Q: What does DFT-PBE give for K2ClF (space group P4/mmm)?
A: The bulk modulus is 20 GPa.

Task: estimate the PET-OMat-S (machine-learned potential) result for CdZn2O3 (cadmium zinc oxide) (space group P6_3mc).
Answer: bulk modulus 111 GPa